We ran optB88-vdW on the (11-20) surface of Sr2PtAl (space group R3m) (10.8 Å film) and found that its density of states N(E) averaged over approximately E$_F$ ± 0.2 eV is 0.779 states/eV per atom.

When the (11-20) surface of Al4AsSb3 (space group P3m1) (10.6 Å film) is calculated with EV93, the ionisation energy is 4.71 eV.

We ran r2SCAN+SOC on cubic dizirconium carbide and found that its density of states N(E) averaged over approximately E$_F$ ± 0.4 eV is 0.390 states/eV per atom.

We ran HISS+SOC on a (11-20)-oriented surface of Hg1 S2 Se1 Zn2 (space group P3m1) (6.0-Å-thick slab) and found that its E$_{vac}$ − E$_{CBM}$ is 3.72 eV.

When Bi2 Ga1 Hf1 Zr5 (space group Amm2) is calculated with r2SCAN, the ρ is 9.130 g cm⁻³, the nearest-neighbor distance averaged over all atoms is 2.876 angstrom, the lattice parameter a is 3.990 angstrom, the length of lattice vector b is 13.32 angstrom, the cell parameter along the c axis is 7.681 angstrom and the average distance between Hf and its 11 nearest neighbours is 3.126 angstrom.

We ran r2SCAN+D3(BJ) on Ge1 Sn1 V6 (space group Pm-3) and found that its density of states N(E) averaged over approximately E$_F$ ± 0.4 eV is 1.233 states/eV per atom.

When Sb on the Mo site in A15 Mo$_3$Ge (substituted fraction x = 1/24) is calculated with PBEsol, the substitutional energy is 2.95 eV.

When Br on the S site (site 1 of 2) in Pb5 S2 Se1 Te2 (space group C2) (substituted fraction x = 1/6) is calculated with r2SCAN, the lattice parameter a is 7.711 angstrom, the length of lattice vector b is 22.02 angstrom, the cell parameter along the c axis is 4.456 angstrom, the ⟨d⟩ from the doped site to its 6 NNs is 3.298 angstrom and the volume change per atom is 1.786 %.

We ran HISS on Pb on the Sn site in Cd1 Cu2 S2 Se2 Sn1 (space group Fmm2) (substituted fraction x = 1/4) (remark: doubtful) and found that its calculated largest energy gap near the Fermi level is 1.129 eV.

When a (10-10)-oriented surface of Ca1 Hg1 Sn1 (space group P6$_3$mc) (4.2-Å-thick slab) is calculated with BEEF-vdW, the density of states N(E) averaged over approximately E$_F$ ± 0.2 eV is 0.558 states/eV per atom.

When HgAlGaSe2 (space group C2/m) is calculated with PET-MAD-S 1.6 (machine-learned potential), the E$_f$ is -0.59 eV per atom.

When La substituting for Y (3-fold site) in Y5Ir2Ga (space group Fmmm) (1 in 20) is calculated with r2SCAN, the density of states N(E) averaged over approximately E$_F$ ± 0.4 eV is 0.886 states/eV per atom.